Calculated properties

[SevenNet-l3i5 (machine-learned potential)] In2AsSb in P3m1, neutral Sb-on-In antisite (next to 1 As and 3 Sb), 36-atom cell, from the pure elements: formation enthalpy = 1.16 eV
[SevenNet-0 (machine-learned potential)] SnSiGeO6 in P1, neutral O vacancy (site 5 of 6), 27-atom cell, from the pure elements: formation enthalpy = 4.40 eV
[MACE-MPA-0+D3(BJ) (machine-learned potential)] SnO2 in I4/m, neutral vacant O site (site 2 of 2), supercell size: 36 atoms, chemical potential limit: O-rich: formation enthalpy = 4.06 eV
[PBE+D3(BJ)] BiSbTe3, neutral Bi-on-Sb antisite in a sheet, 20-atom cell, from the pure elements (remark: doubtful: it includes the strain energy of another functional's geometry): formation enthalpy = -0.29 eV
[DFT-PBE] AgAl5S8 in F-43m, neutral Ag-on-S antisite (next to 1 Ag and 3 Al), 28-atom cell, from the pure elements: formation enthalpy = 3.93 eV
[DFT-PBEsol] Fe in Fm-3m, neutral Fe self-interstitial, 27-atom supercell, referenced to the pure elements (remark: doubtful: the reference from which the result counts may be unsound): formation enthalpy = 4.91 eV
[SevenNet-0 (machine-learned potential)] CrSiTe3 in R-3, neutral Cr interstitial, 30-atom cell, from the pure elements (remark: doubtful: it includes the strain energy of another functional's geometry): formation enthalpy = 0.77 eV
[DFT-PBEsol] ScNbB2 in Pmc21, neutral vacant Sc site, 32-atom supercell, referenced to the pure elements (remark: doubtful: it includes the strain energy of another functional's geometry): formation enthalpy = 5.04 eV
[r2SCAN+rVV10+SOC] In2Al2AsSb3 in Pm, neutral Al-on-In antisite (site 4 of 4), 32-atom cell, from the pure elements (remark: doubtful: it includes the strain energy of another functional's geometry): formation enthalpy = -0.15 eV
[BLYP] InGa2Al3N6 in Cm, neutral antisite Al on the Ga sublattice (site 2 of 2), 36-atom supercell, referenced to the pure elements (remark: doubtful: it includes the strain energy of another functional's geometry): formation enthalpy = -2.56 eV
[DFT-PBE] Na3Cl2I in P-3m1, neutral vacant Na site (next to 6 Cl), 24-atom supercell, referenced to the pure elements: formation enthalpy = 3.32 eV
[PET-OMat-S (machine-learned potential)] Si3Ge2Sn in P3m1, neutral H interstitial, 24-atom supercell, referenced to the pure elements: formation enthalpy = 1.00 eV